Computed values

hybrid DFT (HSE06) run on Cd4BeSeTe4 (I-4m2, tetragonal) finished: formation energy = -0.57 eV/atom
BEEF-vdW run on MgNbZn2 (Fm-3m) finished: formation energy = 0.12 eV/atom